Calculated properties

At the DFT-r2SCAN level, MnP-type RhSi(010) with surface roughness modeled by 0.5 monolayer of host atoms added at random lattice positions (2 structures sampled and averaged, surface repeat unit of 142 Å²) (remark: not checked against measurements) shows a k∥-conserving fraction of electron reflection of 0.70 and an interband reflection probability of electrons of 0.52.

According to DFT-r2SCAN, fcc Cu(100) under a thin melt-quenched SiO2 layer deposited with about 4 extra O atoms per nm² (surface cell of 102 Å², layer of 42 atoms/nm², ensemble average over 2 samples) (remark: not checked against measurements; a learned potential made the layer) has a k∥-conserving fraction of electron reflection of 0.50 and an interband reflection probability of electrons of 0.00.

According to DFT-r2SCAN, bcc-W(110) + 1 C adatom/cell (surface cell area 114 Å²) (remark: not checked against measurements) has a k∥-conserving fraction of electron reflection of 0.73 and an interband reflection probability of electrons of 0.17.

At the DFT-r2SCAN level, annealed O adlayer on CsCl-type IrAl(110), randomly deposited, areal density 15.8 atoms/nm² (2 structures sampled and averaged, surface repeat unit of 101 Å²) (remark: not checked against measurements; a wider cell would probably scatter more) shows a k∥-conserving fraction of electron reflection of 0.76 and an interband reflection probability of electrons of 0.13.

According to DFT-r2SCAN, fcc Ir(100) with one adsorbed Ir atom per cell (surface cell area 118 Å²) (remark: not checked against measurements) has a k∥-conserving fraction of electron reflection of 0.71 and an interband reflection probability of electrons of 0.27.

According to DFT-r2SCAN, Si-terminated MnP-type NiSi(001) roughened by 0.5 monolayer of its own atoms on random lattice sites (average of 2 samples, as-cut top layer 0.59 Å above the next (Ni) layer, surface cell area 103 Å²) (remark: not checked against measurements; the bare face reconstructs in this cell) has a k∥-conserving fraction of electron reflection of 0.45 and an interband reflection probability of electrons of 0.39.

According to DFT-r2SCAN, hcp Ru(0001) roughened by 0.5 monolayer of its own atoms on random lattice sites and then with 7.9 O atoms per nm², deposited at random and annealed (mean of 2 samples, 101 Å² surface cell) (remark: not checked against measurements) has a k∥-conserving fraction of electron reflection of 0.17 and an interband reflection probability of electrons of 0.63.

At the DFT-r2SCAN level, the (110) surface of CoSi2 in the fluorite structure after adsorption of one C atom per simulation cell (surface cell area 120 Å²) (remark: not checked against measurements; the bare face reconstructs in this cell) shows a k∥-conserving fraction of electron reflection of 0.42 and an interband reflection probability of electrons of 0.46.

According to DFT-r2SCAN, Al-terminated θ-CuAl2(110) under a thin melt-quenched SiOCH layer (layer of 53 atoms per nm², mean of 2 samples, cut with its top layer 1.35 Å above the next (Al) layer, termination variant 1, 163 Å² surface cell) (remark: not checked against measurements; a learned potential made the layer) has a k∥-conserving fraction of electron reflection of 0.46 and an interband reflection probability of electrons of 0.37.

According to DFT-r2SCAN, Mo/Si-terminated A15 Mo3Si(100) under a thin melt-quenched Al2O3 layer (layer of 52 atoms per nm², mean of 2 samples, 95 Å² surface cell) (remark: not checked against measurements; a learned potential made the layer) has a k∥-conserving fraction of electron reflection of 0.61 and an interband reflection probability of electrons of 0.47.

According to DFT-r2SCAN, fluorite PtAl2(110) roughened by a half-monolayer strip of its own atoms between two straight steps (step separation ~11.8 Å, 99 Å² surface supercell) (remark: not checked against measurements) has a k∥-conserving fraction of electron reflection of 0.42 and an interband reflection probability of electrons of 0.37.

At the DFT-r2SCAN level, MnP-type PtSi(010) with surface roughness modeled by 0.5 monolayer of host atoms added at random lattice positions (2 structures sampled and averaged, surface repeat unit of 134 Å²) (remark: not checked against measurements) shows a k∥-conserving fraction of electron reflection of 0.38 and an interband reflection probability of electrons of 0.51.

According to DFT-r2SCAN, fcc Rh(111) dosed at random with H to 8.0 atoms/nm² and then annealed (2 structures sampled and averaged, surface repeat unit of 100 Å²) (remark: not checked against measurements) has a k∥-conserving fraction of electron reflection of 0.77 and an interband reflection probability of electrons of 0.38.

At the DFT-r2SCAN level, annealed N adlayer on CsCl-type RuAl(110), randomly deposited, areal density 8.0 atoms/nm² (2 structures sampled and averaged, surface repeat unit of 101 Å²) (remark: not checked against measurements) shows a k∥-conserving fraction of electron reflection of 0.44 and an interband reflection probability of electrons of 0.44.

According to DFT-r2SCAN, Os2Al3-structured Ru2Al3(110) with a thin TiN capping layer made by melt-quenching (surface cell of 155 Å², layer of 44 atoms/nm², ensemble average over 2 samples) (remark: not checked against measurements; a learned potential made the layer; so thin a layer can crystallize, which makes the result depend on the cell) has a k∥-conserving fraction of electron reflection of 0.39 and an interband reflection probability of electrons of 0.49.

According to DFT-r2SCAN, melt-quenched MoO3 thin film on bcc Mo(110) (surface cell of 112 Å², layer of 43 atoms/nm², ensemble average over 2 samples) (remark: not checked against measurements; a learned potential made the layer; a lower electronic state was found but not used) has a k∥-conserving fraction of electron reflection of 0.44 and an interband reflection probability of electrons of 0.37.

At the DFT-r2SCAN level, Si-terminated fluorite NiSi2(111) roughened by 0.5 monolayer of its own atoms on random lattice sites (average of 2 samples, as-cut top layer 0.78 Å above the next (Ni) layer, surface cell area 151 Å²) (remark: not checked against measurements) shows a k∥-conserving fraction of electron reflection of 0.60 and an interband reflection probability of electrons of 0.35.

According to DFT-r2SCAN, SiO2-capped fcc Rh(111) with a thin, melt-quenched cap (surface cell of 100 Å², layer of 39 atoms/nm², ensemble average over 2 samples) (remark: not checked against measurements; a learned potential made the layer) has a k∥-conserving fraction of electron reflection of 0.39 and an interband reflection probability of electrons of 0.47.

According to DFT-r2SCAN, D022 Al3Ti(112) with one adsorbed C atom per cell (surface cell area 110 Å²) (remark: not checked against measurements) has a k∥-conserving fraction of electron reflection of 0.47 and an interband reflection probability of electrons of 0.32.

At the DFT-r2SCAN level, fcc Cu(111) with 7.9 F atoms per nm², deposited at random and annealed (mean of 2 samples, 89 Å² surface cell) (remark: not checked against measurements) shows a k∥-conserving fraction of electron reflection of 0.56 and an interband reflection probability of electrons of 0.00.

According to DFT-r2SCAN, CsCl-type NiAl(110) roughened by a two-layer-high mound of about one monolayer of its own atoms (surface cell area 93 Å²) (remark: not checked against measurements) has a k∥-conserving fraction of electron reflection of 0.30 and an interband reflection probability of electrons of 0.14.

According to DFT-r2SCAN, P-3m1 Pt2Al3(01-12) with one adsorbed H atom per cell (151 Å² surface cell) (remark: not checked against measurements) has a k∥-conserving fraction of electron reflection of 0.94 and an interband reflection probability of electrons of 0.44.

According to DFT-r2SCAN, bcc Mo(111) with one adsorbed N atom per cell (155 Å² surface cell) (remark: not checked against measurements) has a k∥-conserving fraction of electron reflection of 0.75 and an interband reflection probability of electrons of 0.46.

At the DFT-r2SCAN level, the (111) surface of L1_2 Al3Lu with one Cl adatom per cell (surface cell area 120 Å²) (remark: not checked against measurements) shows a k∥-conserving fraction of electron reflection of 0.82 and an interband reflection probability of electrons of 0.32.

At the DFT-r2SCAN level, Pd/Si-terminated Fe2P-type Pd2Si(0001) under a thin melt-quenched SiO2 layer (layer of 39 atoms per nm², mean of 2 samples, cut with its top layer 1.75 Å above the next (Pd/Si) layer, termination variant 1, 145 Å² surface cell) (remark: not checked against measurements; a learned potential made the layer) shows a k∥-conserving fraction of electron reflection of 0.51 and an interband reflection probability of electrons of 0.40.

At the DFT-r2SCAN level, Cu2O-capped fcc Cu(110) with a thin, melt-quenched cap (surface cell of 108 Å², layer of 39 atoms/nm², ensemble average over 2 samples) (remark: not checked against measurements; a learned potential made the layer) shows a k∥-conserving fraction of electron reflection of 0.35 and an interband reflection probability of electrons of 0.00.

At the DFT-r2SCAN level, TiN-capped fcc Al(111) with a thin, melt-quenched cap (surface cell of 111 Å², layer of 43 atoms/nm², ensemble average over 2 samples) (remark: not checked against measurements; a learned potential made the layer; so thin a layer can crystallize, which makes the result depend on the cell) shows a k∥-conserving fraction of electron reflection of 0.19 and an interband reflection probability of electrons of 0.11.

At the DFT-r2SCAN level, fcc Rh(100) under a thin melt-quenched Al2O3 layer (layer of 52 atoms per nm², mean of 2 samples, 116 Å² surface cell) (remark: not checked against measurements; a learned potential made the layer) shows a k∥-conserving fraction of electron reflection of 0.48 and an interband reflection probability of electrons of 0.42.